Calculated properties

Formula & Space group & System & Functional & Surface energy [J/m2] & observed \\
\hline
Sb$_{2}$Te$_{2}$S & Pnma & (011) face, Te termination above Sb & r2SCAN+rVV10 & 0.30 & - \\
L21 Fe$_{2}$MnSi & - & (110) face, Fe$_{2}$MnSi termination above Fe$_{2}$MnSi & r²SCAN & 2.29 & - \\
spinel trisilicon tetranitride & - & (100) face, a half-occupied layer of Si termination above Si$_{2}$N$_{4}$ & r²SCAN & 3.09 & Si3N4 (phase not stated): mean surface energy 1.8 J/m² (clean powder surface) \\
MoCo2B4 & Immm & (112) surface, ending in B over CoB & r²SCAN & 2.07 & - \\
CuCdGaS$_{3}$ & Cm & (010) face, CuCdGaS$_{3}$ termination above CuCdGaS$_{3}$ & r²SCAN & 0.45 & - \\
tripotassium hydrogen diselenate (K$_{3}$HSe$_{2}$O$_{8}$) & C2/c & (100) face, K termination above 2 O & r²SCAN & 0.20 & - \\
β-platinous iodide & P2$_{1}$/c & (100) face, I termination above Pt, I and I & r2SCAN+rVV10 & 0.20 & - \\
CaGa$_{4}$ & I4/mmm & (001) face, a half-occupied layer of Ca termination above Ga & r²SCAN & 0.93 & - \\